First-principles data

With HISS, we obtain for monoclinic ordered In0.2Ga0.8As0.8Sb0.2 (Cm) a theoretical E_gap of 1.04 eV. With optB88-vdW, we obtain for a (110) surface slab of intermetallic MgAuIn (around 9 Å in thickness) a theoretical E_gap of 0.00 eV.